CsMg4SbBi2 (P4/mmm) was studied in r2SCAN+D3(BJ)-ATM (remark: without LO-TO splitting), where its maximum zone-center phonon frequency (no LO-TO splitting) equals 271 cm⁻¹.
Within PET-OMAD-S (machine-learned potential), InBiO4 (P2/c) (+3% biaxial strain in the (001) plane, other dimensions held) (remark: without LO-TO splitting) is found to have a maximum zone-center phonon frequency (no LO-TO splitting) of 584 cm⁻¹.
GdGa3O6 (R3) (-1.2% uniaxial deformation along [0001]) was studied in DFT-PBEsol (remark: without LO-TO splitting), where its maximum zone-center phonon frequency (no LO-TO splitting) equals 672 cm⁻¹.
Cu2CdSiS2Te2 (Fmm2) (at a pressure of 2 GPa) was studied in DFT-r2SCAN (remark: without LO-TO splitting), where its maximum zone-center phonon frequency (no LO-TO splitting) equals 451 cm⁻¹.